Simulation summary

Within PBEsol on HSE06 geometries, F on C's site next to vanadium (V, which isn't a vacancy) on Si's site in 4H-SiC [P63mc] (4H polytype, charge 0, spin 1, on the hexagonal site of Si and the quasi-cubic site of C, about Cs symmetry, nucleus: Si with 4 C at 1.86 to 1.89 Å, 3.05 Å from the atom with the most spin, mean of 2 alike) (remark: the isotropic part lacks core polarization) is found to have an isotropic part of the ²⁹Si hyperfine tensor of -2.41 MHz and a ²⁹Si dipolar hyperfine coupling T (A∥ = a_iso + 2T) of -0.29 MHz.
the reaction Ru(C6H6)(tmm)* + O* → Ru(CH2C(CH)CH2)(C6H6)* + OH* on Ru(0001) precovered with 10.1 O per nm² (1.59 nm² cell, tmm: trimethylenemethane) was studied in r2SCAN+rVV10//rev-vdW-DF2 (remark: the same calculation in rev-vdW-DF2 missed its lab check on clean surfaces' barriers; the clean surface's cell may differ in width), where its E_TS(covered) − E_TS(clean), both relative to the gas phase equals 1.02 eV.
Within PBEsol ΔSCF on r2SCAN+rVV10 geometries, a Ta atom (in C8H23N4Ta; bonded to 4 N, and to O of the surface) of the adsorbed product of the step O-Ta(NMe2)4* + H → O-Ta(NMe2)3(NMeCH2)* + H2 (earlier: Ta(NMe2)5 binds at O-H and loses NMe2 as HNMe2) on α-cristobalite SiO2(101) with 4.9 single silanols per nm² (coverage 0.61 per nm²) (remark: not checked against measurements; the product may have lower forms; less sure for a transition metal in a compound) is found to have a Ta 4f7/2 BE shift referenced to Ta bonded to 5 N in the free pentakis(dimethylamino)tantalum molecule of 0.48 eV.
Within harmonic transition-state theory on rev-vdW-DF2, the reaction HCOOH* → HCOO* + H* on Ir(111) precovered with 1.2 (EtCp) per nm² (1.61 nm² cell) (remark: this method missed its lab check on clean surfaces' barriers; any barrier to entering the layer is left out) is found to have a log10(s_r) at 300 °C, with s_r the reactive sticking coefficient without blocking by the layer of 0.0.